We ran DD-PBE0 on HSE06 geometries on a calcium dopant on a hafnium site next to a tungsten dopant on a hafnium site in monoclinic hafnium oxide (charge +1, spin 1/2, about C1 symmetry, nucleus: O with 2 Hf at 2.09 to 2.22 Å and 1 Ca at 2.27 Å, with the most spin) (remark: this charge is never the stable one) and found that its isotropic ¹⁷O hyperfine coupling a is -40.9 MHz, its axial ¹⁷O hyperfine coupling b (A∥ = a + 2b) is -122 MHz, its quadrupole coupling eQVzz/h of ¹⁷O is -14.8 MHz and its net spin on the atom (in its Voronoi cell) is 0.828 electrons.

We ran r²SCAN on HSE06 geometries on Ge on Al's site next to interstitial O in alpha-Al2O3 in R-3c (charge 0, spin 1/2, about C1 symmetry, nucleus: O with 1 Ge at 1.84 Å, 1 O at 1.85 Å and 2 Al at 1.90 to 2.02 Å, part of the defect, 1.85 Å from the atom with the most spin) (remark: this charge is never the stable one; in a test radical the isotropic part was over 25% off the all-electron value) and found that its isotropic ¹⁷O hyperfine coupling a is -87.9 MHz and its axial ¹⁷O hyperfine coupling b (A∥ = a + 2b) is -76.6 MHz.

When a lanthanum dopant on a zirconium site next to a titanium dopant on a zirconium site in baddeleyite (zirconia) (charge 0, spin 1/2, about C1 symmetry, nucleus: O with 1 Ti at 1.89 Å, 1 Zr at 2.14 Å, 1 O at 2.16 Å and 1 La at 2.50 Å, 2.16 Å from the atom with the most spin) is calculated with r²SCAN on HSE06 geometries (remark: a lower, rearranged state exists; in a test radical the isotropic part was over 25% off the all-electron value), the isotropic ¹⁷O hyperfine coupling a is -67.0 MHz and the axial ¹⁷O hyperfine coupling b (A∥ = a + 2b) is -52.5 MHz.